First-principles data

## zinc selenide (ZnSe), Cd atom occupying a Zn lattice site (Cd_{Zn}), 1 in every 27 substituted
DD-r²SCANH results
computed largest energy gap near the Fermi level: 2.840 eV
computed occupied-unoccupied gap: 2.840 eV
experiment: undoped ZnSe (cubic, F-43m): band gap = 2.67 eV (300 K)

## VMoRu intermetallic (P4/nmm), Fe atom occupying a vanadium lattice site (Fe_{V}), 1 in every 8 substituted
SevenNet-l3i5 (machine-learned potential) results
remark: doubtful: it relaxed to a cell whose proportions differ from the given one's by over 8%
energy of substitution: 0.4 eV

## lanthanum scandium phosphide (LaScP2), (11-20)-oriented film, ~12 Å thick, indexed on the ordered crystal's axes
DFT (r2SCAN) results
density of states within about 0.2 eV of the Fermi energy: 0.149 states/eV per atom

## La4CuZn intermetallic (P4/mmm), (110) facet, slab thickness = 7.9 Å
r²SCAN+SOC results
remark: doubtful: it includes the strain energy of another functional's geometry
specific surface energy: 0.7 J/m^2